Calculated properties

Within rVV10, Nb₃PtS₈ (space group P3̄m1) (remark: doubtful: the cell and its end members may not have kept one structure) is found to have a mixing energy relative to PtS₂ and NbS₂ in the P3̄m1 structure of 95.73 meV per atom.